Q: What does PBE give for a Mn dopant on a Co site in full-Heusler FeCo2Ge (1 out of 16)?
A: The lattice constant a is 5.736 Å, the mean distance from the doped site to its 8 nearest neighbours is 2.475 Å and the change in volume per atom is -0.103 %.